AgTlO₂ (space group #166), (10-10) face, d_slab = 9.9 Å by PBEsol → work function φ 5.80 eV
V₄Pd₅, (001) thin film, film thickness ~7 Å by r2SCAN → work function φ 4.35 eV
BaPt₂Ga₂, (100) thin film, t ≈ 9 Å, outermost Ga atoms replaced with Al by HSE06 → work function φ 3.40 eV
LaCoAl (space group #57), (100) face, d_slab = 5.6 Å by r2SCAN → work function φ 2.11 eV